DFT results

A neutral platinum vacancy (next to 8 Pt and 4 Y) in tetragonal Pt$_6$CrY (P4/mmm, no. 123) (32-atom cell) was studied in PBEsol+DMFT, where its highest long-lived on-site d-electron moment in the paramagnetic (PM) phase equals 3.826 μB and its maximum short-time (τ = 0) d-shell moment equals 4.005 μB.
Within HSE, orthorhombic VOF (Pnma, no. 62) is found to have a volume per atom of 9.9 Å³/atom.
tetragonal CoSmSb$_2$ (100) (P4/nmm, no. 129) (4.3 Å film) was studied in vdW-DF2, where its work function φ equals 4.32 eV.
monoclinic In$_2$Al$_2$Ga$_4$TeSe$_3$S$_4$ (Cm, no. 8) was studied in HSE06+D3(BJ), where its calculated bandgap energy equals 1.61 eV.
Within GGA-PBEsol, C14 LuMg$_2$ (10$\bar{1}$0) (5.1 Å film) is found to have a work function φ of 3.53 eV.
Within HSE, cubic SnNiMn (110) (F$\bar{4}$3m, no. 216) (4.1 Å film) is found to have a DOS within ~0.2 eV of E$_F$ of 0.462 states/eV per atom and a highest spin magnetic moment among all atomic sites of 4.296 μB.
Within MACE-MPA-0 (machine-learned potential), tetragonal Ir$_2$V (I4$_1$/amd, no. 141) is found to have a volume per atom of 14.1 Å³/atom.
tetragonal RuTi$_3$ (110) (P4/mmm, no. 123) (4.3 Å film) was studied in WC (remark: doubtful: it includes the strain energy of another functional's geometry), where its surface formation energy equals 2.19 J/m^2.
Within r²SCAN+D4, monoclinic Cs$_2$TeO$_2$F$_4$ (C2/m, no. 12) is found to have a calculated bandgap energy of 4.01 eV.
A neutral arsenic vacancy (next to 4 Al) in trigonal Al$_5$InAs$_3$Sb$_3$ (P3m1, no. 156) (36-atom cell) was studied in r²SCAN, where its calculated E$_{gap}$ (HOMO-LUMO) equals 0.000 eV.
Within r²SCAN+rVV10, a 2D sheet of monoclinic Hf$_4$S$_7$Se (Cm, no. 8) (2 layers) (remark: doubtful) is found to have a CBM effective mass of 0.45 m_0.
Within optB88-vdW, rhombohedral AlZr$_2$N (11$\bar{2}$0) (R$\bar{3}$m, no. 166) (9.6 Å film) is found to have a work function φ of 2.88 eV.
Within r²SCAN+rVV10, rhombohedral PdTe (R$\bar{3}$m, no. 166) is found to have a DOS within ~0.4 eV of E$_F$ of 0.490 states/eV per atom.
Within GGA-PBEsol, a substitutional rhenium impurity at the lutetium site in M-type TaLuO$_4$ (C2/c, no. 15) (1 in 4) is found to have a total spin moment m$_s$ of the cell of 2 μB and a highest spin magnetic moment among all atomic sites of 1.145 μB.
Within MS0, a substitutional tin impurity at the indium site (site 2 of 3) in triclinic GaIn$_5$Sb$_6$ (P1, no. 1) (1 in 15) (remark: doubtful: it includes the strain energy of another functional's geometry) is found to have a substitution energy of 0.67 eV.
Ge substituting for V in B2 VRu (Pm-3m) (25% Ge) was studied in optB88-vdW, where its spin polarization near E$_F$ equals 52.40 %, its total spin moment m$_s$ of the cell equals 2.55 μB and its highest spin magnetic moment among all atomic sites equals 0.868 μB.
Within HSE, trigonal Ti$_6$NO (10$\bar{1}$1) (P$\bar{3}$1c, no. 163) (8.0 Å film) (remark: doubtful: it includes the strain energy of another functional's geometry) is found to have a surface formation energy of 2.49 J/m^2.
A neutral In interstitial in In3GaAl4N8 (Pm) (32-atom cell, from the pure elements) was studied in MS-PBEl (remark: doubtful: it includes the strain energy of another functional's geometry), where its E$_f$ equals 7.98 eV.
Within LDA, SrCa2Cu2 (Cc) is found to have a DOS within ~0.4 eV of E$_F$ of 0.620 states/eV per atom.
Within GGA-PBEsol, rhombohedral Ni$_6$Ti$_7$ (R$\bar{3}$m, no. 166) is found to have a softest optical mode frequency at q = 0 (negative if unstable) of 89.23 cm⁻¹.
tetragonal RuNiBaGe$_2$ (100) (I$\bar{4}$m2, no. 119) (8.1 Å film) was studied in r²SCAN, where its DOS within ~0.2 eV of E$_F$ equals 0.495 states/eV per atom.
Ca2SnO4 (Pbam) was studied in GAM (remark: doubtful: it includes the strain energy of another functional's geometry), where its enthalpy of formation equals -2.20 eV atom⁻¹.
Within r²SCAN+rVV10, Cl substituting for Te (next to 2 Mn and 1 Ti) in a sheet of Ti2MnTe6 (1 in 18) is found to have a work function φ of 5.12 eV.
A neutral Pd-on-Ni antisite in CoPdNiSi6 (P3m1) (36-atom cell) was studied in HSE, where its DOS within ~0.4 eV of E$_F$ equals 0.143 states/eV per atom.